Computed values

At the r2SCAN level, Ba4PtGa3 in Pmm2 shows a n(Ga 4p) per atom summed over filled states of 2.8 and a barycentre of the filled part of the Ga 4p band referenced to the Fermi energy of -1.75 eV.
According to r2SCAN, YPd2Al4 in Pnma has a bare intraband plasma frequency ħω_p of 4.45 eV, a minimum unscreened plasma energy over polarizations of 2.25 eV, a lowest volume plasmon energy Ep of 15.85 eV, a Q_LSP (−ε′/ε″) at 633 nm of 0.27, a solar absorptance at zero transmittance of 39 % and a visible transmittance T_vis at a film thickness of 10 nm of 33 %.
According to r2SCAN, Sn4AuIr in P4/mmm has an enthalpy of formation of -0.17 eV per atom.
At the r2SCAN level, CrHf3Se6 in R-3 shows an average Bader volume per Cr atom of 12.7 Å³, an average Bader volume per Hf atom of 13.5 Å³ and an average Bader volume per Se atom of 29.7 Å³.
At the r2SCAN level, VNi5Al4 in P4/mmm shows an antiferromagnetic ordering temperature of 155 K, a magnetic transition temperature (MFA) of 318 K, an asymptotic Curie temperature of 318 K and a magnon bandwidth of 145 meV.
At the r2SCAN+rVV10 level, UCdRb2Te4 in P2/m shows a nearest-neighbour bond length d(Cd–Te) of 3.02 Å, a nearest-neighbour bond length d(U–Te) of 3.07 Å and a nearest-neighbour bond length d(Rb–Te) of 3.55 Å.
According to r2SCAN+rVV10, SnZrSe3 in C2/m has an energy spacing of the two uppermost valence bands of 0.17 eV.
According to r2SCAN, Ca3SiN in Pm-3m has a bare intraband plasma frequency ħω_p of 2.89 eV, a lowest volume plasmon energy Ep of 7.98 eV, a solar absorptance at zero transmittance of 69 %, a visible transmittance T_vis at a film thickness of 10 nm of 77 % and an absorptive part ε2 of the interband dielectric function averaged from 800 to 2500 nm of 9.2.
According to r2SCAN, Pd3NiHf3As4 in Pm has an average Hf Bader charge of 1.73 e, an average Ni Bader charge of -0.13 e, an average Pd Bader charge of -0.53 e and an average As Bader charge of -0.87 e.
At the r2SCAN+rVV10 level, V3InSb5 in P6/mmm shows a spectral position of the reflectivity minimum of 530 nm and a reflectance at the dip minimum of 46 %.
According to HSE06, TiMnNa2Se4 in P2/m has a calculated band gap in one spin channel of 1.03 eV.
At the r2SCAN level, In2IrBa in Cmcm shows an absorption cross section per particle volume (C_abs/V) for a small sphere immersed in water, 400 to 700 nm of 20 μm²/μm³ and an absorption cross section per particle volume (C_abs/V) for a small sphere immersed in water, 700 to 1350 nm of 6.2 μm²/μm³.
According to r2SCAN+rVV10 shifted to the HSE06 gap, C11H8Cl2N2OZn in C2/c has a refractive index at 589 nm in a direction 43° from the a axis of 1.67, a refractive index at 589 nm for light polarized along b of 1.82 and a principal index of refraction at λ = 589 nm with vibration direction 45° from c of 1.93.
According to r2SCAN+rVV10, ZrTl2I4Br2 in C2/m has a n(Tl 6s) per atom summed over filled states of 2.0, an occupied Tl 6s band centre relative to the VBM of -4.07 eV, a n(Tl 6p) per atom summed over filled states of 0.8, a n(Zr 4d) per atom summed over filled states of 2.6, a n(I 5p) per atom summed over filled states of 5.2 and an occupied I 5p band centre relative to the VBM of -1.44 eV.
According to r2SCAN, Ti3RhS6 in R-3 has a stiffness coefficient c11 of 171 GPa, a stiffness coefficient c12 of 44.0 GPa, a stiffness coefficient c13 of 50.1 GPa, a stiffness coefficient c33 of 155 GPa, a stiffness coefficient c44 of 58.3 GPa and a stiffness coefficient c14 of -1.1 GPa.
At the r2SCAN level, PdAgSe3 in C2/m shows a D(EF) of 0.35 per eV per atom.